DFT results

Task: estimate the HSE06 on r2SCAN geometries result for an O atom (bonded to 3 Ga at 1.84 to 2.01 Å) (the higher in coupling of 2 such) in Ga$_2$O$_3$ (amorphous) (undefected host, quenched structure no. 3) (remark: such values missed their lab check; a learned potential made the glass).
Answer: ¹⁷O quadrupolar coupling constant C_Q 6.24 MHz

Task: estimate the optB88-vdW//rev-vdW-DF2 result for CH$_3$C(CH)CHC(CH)CH$_3$* dissociation to CH$_3$C(C)CHC(CH)CH$_3$* + H* at the (10$\bar{1}$5) surface of ruthenium (remark: not checked against measurements).
Answer: Δ$_r$E for separately adsorbed species -0.50 eV

Q: What does optB88-vdW//rev-vdW-DF2 give for the reaction Mo((CH3)3CN)2N* → Mo((CH3)3CN)2* + N* on Mo/N-terminated β-Mo2N(001) (remark: the same calculation in rev-vdW-DF2 missed its lab check; the program warned about an electronic state)?
A: The E$_{TS}$ − E$_{IS}$, with the adsorbed reactant as initial state is 0.62 eV.

Task: estimate the LC-ωPBE-D3(BJ)/SMD//B3LYP-D4 result for aqueous Ti-O scission with the HF/H$_3$O⁺ pair as the etchant (Ti(OH)$_2$F-OTi(OH)$_3$ cluster for TiO$_2$) (3 more waters included explicitly, 1 mol dm⁻³ etchant with its components already associated, metal first takes up the new ligand) (remark: this method missed its lab check; the vibrations don't confirm a saddle; includes the metal's uptake of water; the metal may hold too few waters; forms with a further bridge, which can be much lower, were left out).
Answer: ΔG(separated reactants → TS1) for Ti-F formation with 2 H transfers at 25 °C 25.8 kJ mol⁻¹

Q: What does transition-state theory on optB88-vdW//r2SCAN+rVV10 (no better than guessing on published processes) give for the initial uptake of bis(ethylcyclopentadienyl)ruthenium after the inhibitor (dimethylamino)dimethyl(3,3,3-trifluoropropyl)silane (100 Pa; a full layer wherever it stays) on bare Cu(111) surface versus a methylated amorphous SiO$_2$ surface used to model SiOCH, with 2.8 Si-CH$_3$ and 1.4 OH per nm² (precursor partial pressure 10 Pa) (remark: r2SCAN+rVV10 missed its lab check on sticking probabilities; first steps on ideal surfaces, not a film's selectivity; one patch of a glass that a learned potential made; the limits are for a further step that takes 1 s or no time; the slab may have a lower form; this approach missed its lab check on selectivity; uptake on Cu(111) may be too high; uptake on SiOCH may be too high)?
A: The lower limit of log10 of the uptake-rate ratio Cu(111)/SiOCH at 150 °C is 19.9, the lower limit of log10 of the uptake-rate ratio Cu(111)/SiOCH at 250 °C is 15.2, the lower limit of log10 of the uptake-rate ratio Cu(111)/SiOCH at 350 °C is 12.3, the upper bound on log10 of the uptake-rate ratio, Cu(111) to SiOCH, at 150 °C is 24.9, the upper bound on log10 of the uptake-rate ratio, Cu(111) to SiOCH, at 250 °C is 18.6 and the upper bound on log10 of the uptake-rate ratio, Cu(111) to SiOCH, at 350 °C is 15.2.

Q: What does HSE06 hybrid DFT give for an O atom (bonded to 2 Si at 1.58 to 1.62 Å with an angle of 137°; 0.8 Å into the amorphous SiO2 from the interface) in a stack of amorphous Al$_2$O$_3$/amorphous SiO$_2$ heterostructure (remark: one small model of the interface)?
A: The q_O (IAO, ground state) is -0.88 e.

Q: What does DD-PBE0 give for the fluorine-on-oxygen substitutional defect in InGaZnO$_4$ (amorphous, low density, 5.24 g/cm³) (O site, originally CN = 3 with r(O–Ga) = 1.80, 1.87 Å and r(O–Zn) = 1.95 Å) (remark: a learned potential made the glass; not checked against measurements; one site in one model)?
A: The incorporation energy of ½F$_2$ into the O vacancy (initial charge 0, final charge +1, Fermi energy at the CBM, negative if exothermic) is -3.76 eV and the incorporation energy of ½F$_2$ into the O vacancy (initial charge +2, final charge +1, Fermi energy at the CBM, negative if exothermic) is -4.55 eV.

Q: What does ωB97X-D3(BJ) give for gaseous Si(OSiH3)⁻ (triplet, anion of: (siloxo)silicon)?
A: The centre-to-ligand Si–O distance is 1.763 Å.